Simulation summary

Ca$_3$Si$_2$B$_{15}$ in No. 65 by r2SCAN => volume per atom 11.4 Å³ per atom
Sm4Re3Al5 in Amm2 by r2SCAN => bulk modulus 108 GPa